Computed values

Crystal & Symmetry & Method & Computed band gap [eV] \\
\hline
LuNbO4 & I41/amd & r2SCAN meta-GGA & 4.50 \\
Gd1 O6 Sr2 Ta1 & I4/m & HSE06 hybrid DFT & 5.24 \\